low-density a-InGaZnO4 model with ρ = 4.75 g·cm⁻³, O atom (neighbours Ga at 1.88 Å (which has 3 O), Zn at 2.08 Å (4 O), In at 2.18 Å (5 O), In at 2.48 Å (6 O); 2.57 Å from the defect) at an O vacancy holding one H (charge +1; as H on metal; the missing O was bonded to 2 Ga and 1 Zn; nearest metals Ga at 1.7 Å, Ga at 1.9 Å, Zn at 2.3 Å, Ga at 3.6 Å and In at 3.8 Å)
functional: LAK ΔSCF on r2SCAN geometries
remark: not checked against measurements; a learned potential made the glass; without the cell's charged background, about 0.2 eV higher per unit of positive charge
ΔBE(O 1s) relative to the O mean in the defect-free film: 0.57 eV